Computed values

crystal	symmetry	functional	remark	formation energy [eV atom⁻¹]
Mn2CrSn	F-43m	DFT (PBEsol)	doubtful	0.2
ScSrBa$_2$	P4mm	r2SCAN+SOC	-	0.2
SnPdPtMg	Pmmm	mBEEF	-	-0.7
Ru$_3$Ir	P6$_3$/mmc	revTPSS	doubtful: it includes the strain energy of another functional's geometry	-0.1
In$_3$PAs$_2$	Pmm2	PET-OMat-S+D3(BJ) (machine-learned potential)	-	-0.2
ordered Ni$_5$Si$_{0.5}$Ge$_{0.5}$	P-1	DFT (PBEsol)	-	-0.3
ZnIn4Sb4S	R3m	BLYP	doubtful: it includes the strain energy of another functional's geometry	-0.2
MgCaTe2	P4/mmm	PET-OMat-S (machine-learned potential)	-	-1.2
GaPtV$_2$	P4/mmm	hybrid DFT (HSE06)	doubtful: it includes the strain energy of another functional's geometry	-0.5
LiLuTe2	R-3m	DFT-LDA	-	-1.2
ScPdCu4	F-43m	DFT (r2SCAN)	-	-0.4
B$_4$N$_2$AsP	Pm	hybrid DFT (HSE06)	-	-0.2